Simulation summary

Compound; Space group; System; Theory; Remark; ΔEf [eV]
In2GaN3; P-4m2; neutral In vacancy (site 2 of 3), 48-atom cell, from the pure elements; MACE-MPA-0+D3(BJ) (machine-learned potential); -; 5.2
La2Au4AgGe3; P-4m2; neutral Ag-on-Au antisite (site 3 of 3), 30-atom cell, from the pure elements; PBEsol; -; 0.6
tetragonal Sc2CuAl; P4/mmm, No. 123; neutral Al vacancy (VAl), 32-atom simulation cell, with respect to the elemental phases; MACE-MPA-0 (machine-learned potential); -; 1.8
cubic ordered Sn0.5Ge2Si0.5N4; F-43m, No. 216; neutral N vacancy (VN) (next to 3 Ge and 1 Si), 28-atom simulation cell, with respect to the elemental phases; SevenNet-0+D3(BJ) (machine-learned potential); -; 2.5
KCuF3; Pm-3m; neutral Cu vacancy, 40-atom cell, from the pure elements; PBEsol; -; 1.6
monoclinic ordered In0.75Al0.25As0.25Sb0.75; C2, No. 5; neutral Al self-interstitial (Al_i), 48-atom simulation cell, with respect to the elemental phases; r2SCAN; doubtful; 2.2
tetragonal ordered Zr0.5Ti0.5PtSi; P-4m2, No. 115; neutral Si vacancy (VSi) (site 2 of 2), 48-atom simulation cell, with respect to the elemental phases; vdW-DF-cx; doubtful: it includes the strain energy of another functional's geometry; 4.1
Ga3Al2As4Sb; Cm; neutral Ga vacancy (site 3 of 3), 30-atom cell, from the pure elements; PBEsol; -; 2.5